DFT results

Compound, Symmetry, System, Functional, Remark, m_e* [m_0]
ScTaO4, I-4m2, -, r2SCAN meta-GGA, doubtful, 0.51
AlGa3H12, R-3m, -, DFT (PBE), -, 0.33
SnSi3C4, P-43m, -, DFT (PBEsol), -, 0.60
Mg3Se2S, Cmc21, -, r2SCAN meta-GGA, -, 0.23
Si3H, P-3m1, -, rev-vdW-DF2, "doubtful: the k-points may have missed a band edge, or a crossing of bands", 0.33
orthorhombic GeS, -, "2D sheet, 1-layer slab", rSCAN, doubtful, 0.29
ScGaAlInO6, R3, -, RPBE, -, 0.35
Li2BiAsO6, R3, -, AM05, -, 0.48
PbO, Pmn21, "sheet, 4 layers", PBE+D3(BJ), doubtful, 0.27
ZrGeSi4N8, F-43m, -, DFT (PBEsol), -, 0.30
Sn4Si3GeO16, Imm2, -, r2SCAN+rVV10, -, 0.29
Sc2Ge2Se3S2, P-3m1, -, DFT-LDA, doubtful, 0.29
GeSb2Se2Te2, R3m, -, r2SCAN meta-GGA, doubtful, 0.18
GeC2O6, C222, -, DFT-LDA, -, 0.84
SnPtS2Se2, Pm, "2D sheet, 1-layer slab", PBE+D3(BJ), -, 0.46
Na3BS3, C2/c, -, r2SCAN meta-GGA, -, 1.60